{"compound": "VTaNb", "space_group": "Imma", "method": "DFT (PBEsol)", "D(E) averaged from about 0.4 eV below to about 0.4 eV above EF [states/eV per atom]": 1.172, "Voigt–Reuss–Hill shear modulus [GPa]": 51.76, "polycrystalline Young's modulus (Hill) [GPa]": 142.7, "maximum zone-centre vibrational frequency of the computational cell [1/cm]": 341.9, "energy of mixing ΔE_mix (reference states: NbV₂ and NbTa₂, both in space group Fd-3m) [meV per atom]": 10.29, "ν_VRH": 0.379}
{"compound": "Zn₃CdS₃Se", "space_group": "R3m", "method": "DFT (PBEsol)", "static dielectric constant": 9.7}
{"compound": "Ag₄PtPd₄", "space_group": "I4/mmm", "system": "under uniaxial strain of +1% in the [001] direction", "method": "DFT (r2SCAN)", "a-axis lattice constant [Å]": 8.507, "lattice parameter c [Å]": 3.953, "density [g/cm³]": 12.22, "average nearest-neighbor distance [Å]": 2.803, "shortest Ag nearest-neighbour distance [Å]": 2.803, "maximum distance from Ag to its first-shell neighbors [Å]": 2.884}
{"compound": "SrBaSTe", "space_group": "R3m", "method": "DFT (r2SCAN)", "remark": "without LO-TO splitting", "top zone-centre optical mode [1/cm]": 182}